Na2 P1 Rb1 in Pmmn, on the lattice of CsNa2P / HSE06 / calculated energy gap 0.62 eV